We ran MACE-MPA-0 (machine-learned potential) on a neutral sodium-site vacancy (site 1 of 3) in Na2SeO3 (sodium selenite) (P321, trigonal) (36-atom simulation cell, with respect to the elemental phases) and found that its formation enthalpy is 2.3 eV.

When a neutral selenium-site vacancy (site 4 of 4) in ordered W0.75Mo0.25Se2 (Pmm2, orthorhombic) (24-atom simulation cell, with respect to the elemental phases) is calculated with SevenNet-0 (machine-learned potential) (remark: doubtful: it includes the strain energy of another functional's geometry), the formation enthalpy is 2.6 eV.

When a neutral oxygen-site vacancy (site 4 of 5) in KLi4NbO5 (P-1, triclinic) (44-atom simulation cell, with respect to the elemental phases) is calculated with DFT (PBEsol), the formation enthalpy is 6.2 eV.

When a neutral phosphorus-site vacancy (site 3 of 3) in In6P5As (C222, orthorhombic) (24-atom simulation cell, with respect to the elemental phases) is calculated with DFT (r2SCAN), the formation enthalpy is 2.9 eV.

We ran DFT (LDA) on a neutral magnesium-site vacancy in MgY2 (R32, rhombohedral) (Y-rich environment, 24 atoms per supercell) (remark: doubtful: it includes the strain energy of another functional's geometry) and found that its formation enthalpy is 1.7 eV.

When a neutral Al-on-Sc antisite (site 1 of 2) in Sc3AlN4 (C2/m) (32-atom cell, from the pure elements) is calculated with SevenNet-l3i5 (machine-learned potential), the formation enthalpy is 1.8 eV.

We ran PET-OMAD-S (machine-learned potential) on a neutral Au-on-Li antisite (next to 3 As, 4 Au, 3 Ga and 4 Li) in Li4Au2GaAs (R3m) (32-atom cell, from the pure elements) and found that its formation enthalpy is 0.8 eV.

When a neutral Cu-on-Be antisite in Be4CuCd (F-43m) (24-atom cell, from the pure elements) is calculated with DFT (PBE) (remark: doubtful), the formation enthalpy is -0.5 eV.

We ran DFT (PBEsol) on a neutral hafnium-on-tungsten antisite (next to 6 Hf and 6 W) in Hf9W4S (P63/mmc, hexagonal) (28-atom simulation cell, with respect to the elemental phases) and found that its formation enthalpy is 0.9 eV.

We ran DFT (PBEsol) on a neutral indium-site vacancy (next to 1 As and 3 Sb) in CuPt-ordered InAs0.5Sb0.5 (R3m, rhombohedral) (28-atom simulation cell, with respect to the elemental phases) (remark: doubtful) and found that its formation enthalpy is 2.1 eV.

When a neutral S vacancy in PdSeS (Pca21) (24-atom cell, from the pure elements) is calculated with SevenNet-0 (machine-learned potential) (remark: doubtful: it includes the strain energy of another functional's geometry), the formation enthalpy is 0.6 eV.

When a neutral lithium-on-niobium antisite in LiZnNbO4 (lithium zinc niobate) (P4122, tetragonal) (28-atom simulation cell, with respect to the elemental phases) is calculated with DFT (PBEsol), the formation enthalpy is 11.7 eV.

When a neutral C vacancy in Ti3CN2 (I4/mmm) (30-atom cell, from the pure elements) is calculated with PET-MAD-S 1.6 (machine-learned potential), the formation enthalpy is 1.1 eV.

When neutral hydrogen in an interstitial position in zinc aluminate spinel (28-atom simulation cell, with respect to the elemental phases) is calculated with DFT (PBEsol), the formation enthalpy is 2.8 eV.

We ran DFT (PBE) on neutral hydrogen in an interstitial position in SnO2 (tin dioxide) (I-42d, tetragonal) (O-rich environment, 24 atoms per supercell) and found that its formation enthalpy is -0.1 eV.

When a neutral titanium-site vacancy (site 1 of 3) in Ba2SrTi3O9 (P4mm, tetragonal) (30-atom simulation cell, with respect to the elemental phases) is calculated with DFT (PBEsol), the formation enthalpy is 15.2 eV.